Computed values

[ωB97X-D3(BJ)] gaseous CoCp(PF3)⁺, quartet, cation of: (cyclopentadienyl)(trifluorophosphine)cobalt (remark: a ground state's spin is unsure): length of the shortest bond between central Co and ligand C = 2.115 angstrom, max. central atom-ligand distance d(Co-C) = 2.239 angstrom, cobalt–phosphorus distance = 2.308 angstrom, ∠Cp–Co–P = 137 deg
[ωB97X-D3(BJ)] gaseous CoCp(CO)(thf)⁺, doublet, cation of: carbonyl(cyclopentadienyl)(tetrahydrofuran)cobalt: length of the shortest bond between central Co and ligand C = 1.840 angstrom, max. central atom-ligand distance d(Co-C) = 2.134 angstrom, center-to-ligand Co-O separation = 1.926 angstrom, angle subtended at Co by C and the cyclopentadienyl ring centre = 124 deg, angle C-Co-O = 99 deg, ∠Cp–Co–O = 137 deg